Calculated properties

We ran vdW-DF-cx on CdI2-type silicon disulfide (space group P-3m1) and found that its energy of formation is -0.65 eV per atom. Experiment gives SiS2 (Ibam) a formation enthalpy of -250.6 kJ/mol, or -0.8658 eV/atom (298 K). We ran DFT-r2SCAN on Pt2MnAl (space group I4/mmm) and found that its density is 13.37 g/cm³, its energy above competing phases is 54 meV/atom, its cohesive energy is 5.43 eV/atom and its states at Fermi level is 0.26 per eV per atom.